DFT results

r2SCAN meta-GGA predicts that the Zr-Fe-Ga compound Zr₂Fe₃Ga (#194) has an average Bader volume per Zr atom of 14.8 Å3, an average Bader volume per Fe atom of 15.0 Å3 and an average Bader volume per Ga atom of 16.4 Å3.
r2SCAN+rVV10 predicts that K2WSe4 (Pnma) has an electron effective mass for density of states calculations of 1.0 m0, an electron effective density of states (Nc) at 300 K of 2.5e+19 per cm³, a gap to the next-higher conduction band of 0.20 eV, a hole effective mass mp* of 1.1 m0, a hole DOS mass mdh of 1.4 m0 and a 300 K effective density of valence-band states NV of 4.3e+19 per cm³.
HSE06 hybrid DFT gives CuSeO₃ (#12) a calculated direct band gap of 3.14 eV.
r2SCAN+rVV10 gives C₉H₅N₃S (#2) a number of electrons in occupied 3p states per S atom of 3.8 and a centre of gravity of the occupied S 3p states with respect to the top of the valence band of -3.33 eV.
r2SCAN meta-GGA predicts that the Au-In compound Au₈In (#139) has a volume-normalized absorption cross section of a small nanosphere in water (400–700 nm) of 30 μm²/μm³ and a volume-normalized absorption cross section of a small nanosphere in water (700–1350 nm) of 1.1 μm²/μm³.
r2SCAN meta-GGA predicts that the Ti-Ag-Al compound Ti₂AgAl₃ (#166) has a V/N of 16 Å³ per atom.
r2SCAN+U gives RbK4Np3O12 (I4/mmm) an average Bader volume per Rb atom of 21.1 Å3, an average Bader volume per K atom of 20.0 Å3, an average Bader volume per Np atom of 14.0 Å3 and an average Bader volume per O atom of 16.2 Å3.
r2SCAN+rVV10 predicts that Rb2CeU2Se6 (C2/m) has a ΔHf of -1.7 eV/atom.
r2SCAN meta-GGA gives Ba₃GdIrO₆ (barium gadolinium iridium oxide) (#167) a number of electrons in occupied 5p states per Ba atom of 5.8, a centre of gravity of the occupied Ba 5p states with respect to the top of the valence band of -12.19 eV, a number of electrons in occupied 5d states per Gd atom of 1.3, a centre of gravity of the occupied Gd 5d states with respect to the top of the valence band of -3.61 eV, a number of electrons in occupied 4f states per Gd atom of 7.1 and a centre of gravity of the occupied Gd 4f states with respect to the top of the valence band of -3.50 eV.
r2SCAN meta-GGA predicts that Co₈MnS₈ (cobalt manganese sulfide) (#225) has a nearest-neighbour Co–S distance of 2.15 angstrom and a nearest-neighbour Mn–S distance of 2.48 angstrom.
GW (G0W0 from r2SCAN) predicts that Cu₂InGaS₄ (copper indium gallium sulfide) (#121) has a Z factor at the valence band edge of 0.70 and a quasi-particle pole strength at the conduction band bottom of 0.78.
r2SCAN+rVV10 gives GaPSe4 (P-42c) a basal-plane hole effective mass of 1.1 m0 and a hole effective mass along the c axis of 1.2 m0.
HSE06 hybrid DFT gives HfZrCo₂H₆ (hafnium zirconium cobalt hydride) (#38) a calculated band gap of 0.0 eV.
r2SCAN+rVV10 gives Rb₃U₂NpSe₆ (rubidium uranium neptunium selenide) (#12) a m*h,a of 2.1 m0 and a hole effective mass along b of 4.3 m0.
r2SCAN meta-GGA gives Ca₃Pt₉GeB₂ (#164) an abs(CQ) for B of 0.256 MHz and a highest B NQR frequency of 0.128 MHz.
r2SCAN meta-GGA gives CuRhIrS4 (Imma) a copper 3d density of states at the Fermi energy per eV per copper atom of 0.55, a rhodium 4d density of states at the Fermi energy per eV per rhodium atom of 0.42, an iridium 5d density of states at the Fermi energy per eV per iridium atom of 0.75 and a sulfur 3p density of states at the Fermi energy per eV per sulfur atom of 0.53.
r2SCAN+rVV10 shifted to the HSE06 gap gives RbPuSe4 (P4/nbm) a n⊥c (λ = 589 nm) of 2.74 and an index of refraction for c-polarized light (589 nm) of 2.32.
r2SCAN meta-GGA gives PbTbCuSe₃ (lead terbium copper selenide) (#62) a ΔHf of -1.2 eV/atom.
r2SCAN+rVV10 shifted to the HSE06 gap gives Cs2KInAs2 (Ibam) a RI at 589 nm (along a) of 3.03, a n (E ∥ b, λ = 589 nm) of 3.08 and an index of refraction for c-polarized light (589 nm) of 3.31.
r2SCAN meta-GGA gives the Y-Ni-Sn compound Y₂Ni₂Sn (#65) a calculated band gap with SOC of 0.00 eV.
r2SCAN meta-GGA predicts that KLiSiAs2 (C2/m) has an electron effective mass along the b axis of 0.087 m0, an electron effective mass me* at 7° from c of 0.41 m0 and a conduction-band effective mass 7° off the bc-plane normal of 0.99 m0.
r2SCAN meta-GGA predicts that the Pt-Cu-Au compound Pt₂CuAu₆ (#12) has an interband ε2 at 3 eV of 9.6 and an interband ε2 at 5 eV of 5.3.
r2SCAN meta-GGA predicts that the Sc-Zn-Al compound ScZn₂Al (#40) has a number of electrons in occupied 3d states per Sc atom of 2.4, a band center ε_3d − EF of occupied Sc states of -1.73 eV, a number of electrons in occupied 3d states per Zn atom of 9.9, a band center ε_3d − EF of occupied Zn states of -7.52 eV, a number of electrons in occupied 3p states per Al atom of 2.8 and a band center ε_3p − EF of occupied Al states of -3.39 eV.
r2SCAN meta-GGA predicts that Ti₄AuGaN₂ (titanium gold gallium nitride) (#187) has a nearest-neighbour Ti–N distance of 2.07 angstrom, a nearest-neighbour Ti–Ga distance of 2.77 angstrom and a nearest-neighbour Ti–Au distance of 2.84 angstrom.
r2SCAN meta-GGA predicts that the Ba-Sr-Ca compound Ba₄Sr₃Ca₂ (#12) has a barium 5d density of states at the Fermi energy per eV per barium atom of 0.62, a strontium 4d density of states at the Fermi energy per eV per strontium atom of 0.46 and a calcium 3d density of states at the Fermi energy per eV per calcium atom of 0.26.
r2SCAN+rVV10 gives RbPbSbBr₆ (#149) a V/N of 39 Å³ per atom.
r2SCAN+U+rVV10 predicts that C5H18N2O21Se6V3 (P1) has a modulus of rigidity of 15.5 GPa, an E-modulus of 40.1 GPa, a ν of 0.29, a ρ of 3.05 g cm⁻³, a bulk modulus of 31.9 GPa and a universal anisotropy of 1.3.
r2SCAN meta-GGA gives La2Os2Ge2C (C2/m) an interband ε2 at 3 eV of 14 and an interband ε2 at 5 eV of 9.4.
r2SCAN meta-GGA gives KScSeS (#160) an energy separation ΔE to the next valence band of 0.00 eV.
r2SCAN+rVV10 gives the Ba-Mg-Au compound Ba₂MgAu (#160) a relative change in magnetic moment per unit volumetric strain, (dM/M)/(dV/V) of -0.43 and a bulk modulus of 14.6 GPa.
r2SCAN meta-GGA predicts that V₅Sb₄ (vanadium antimonide) (#87) has a net magnetization of 0.6 μ_B/atom.
r2SCAN meta-GGA gives YScPd2Ga2 (P-3m1) (remark: metallic, and in good metals electrons carry most of the heat) a B/G of 2.63, a longitudinal sound velocity of 4.61 km/s, a transverse wave speed cT of 2.32 km/s, a Debye sound velocity vD of 2.60 km/s, a T_Debye of 292 K and a lower limit of lattice thermal conductivity of 0.73 W m⁻¹ K⁻¹.